Calculated properties

Formula, Space group, Case, Functional, Calculated direct band gap [eV], max. atomic spin moment m_s [μB]
ZrRuFeSn, F-43m, on the lattice of ZrRuFeGe, hybrid DFT (HSE06), 1.317, 0.000